Calculated properties

Crystal  Space group  Case  Theory  Remark  Result
YRuAu  Imma  on the lattice of YRuIr  r²SCAN  -  calculated band gap 0.0 eV
InSiO  R-3m  -  r²SCAN  -  formation energy -0.8 eV per atom
Mg2La2Sb2C  I4/mmm  -  MACE-MPA-0 (machine-learned potential)  -  bulk modulus 62 GPa
NiPd7Al8  Cm  -  SG4  -  density of states within about 0.4 eV of the Fermi level 0.423 states/eV per atom
Ba5SrLa2In8  I4/mmm  +1% biaxial strain in the (100) plane  HSE03  -  calculated band gap 0.0 eV
CaPt2AlSn  P4/nmm  -  PBEsol  -  volume 20 Å³ per atom
CsNaGeF6  P312  -  HSE06  -  calculated band gap 8.3 eV
Lu4SbSe3  I4/mmm  -  r2SCAN+SOC  -  volume 24 Å³ per atom
Ca8Ni3Pb  Pm  on the lattice of Ca8CuNi3  PBEsol  -  density of states within about 0.4 eV of the Fermi level 0.874 states/eV per atom
Zn3Se2Te  I-4m2  +3% uniaxial strain along [100]  r²SCAN  -  hole mass (harmonic mean over directions) 0.269 m_e; median energy of the optical transitions 5.422 eV; energy relative to the unstrained cell 4.873 meV/atom; uniaxial stress, positive in tension 2.116 GPa
Fe4CoSn2  R-3m  -  BEEF-vdW  -  density of states within about 0.2 eV of the Fermi level 0.637 states/eV per atom; spin polarisation near the Fermi level -17.60 %; largest spin moment on one atom 2.498 μB
Cd3Hg3S2Te4  P3m1  -  r²SCAN  -  volume 32 Å³ per atom
Y3PdNiCuSi3  P-6  +2.4% biaxial strain in the (0001) plane  HISS  -  calculated band gap 0.0 eV
BaSrSb2O6  Cm  -  LAK  doubtful: it includes the strain energy of another functional's geometry  formation energy -2.3 eV per atom
Co4NiVS8  R3m  +1% biaxial strain in the (0001) plane  PBEsol  -  volume 14 Å³ per atom
WBO4  I-4  -  BLYP  -  volume 17 Å³ per atom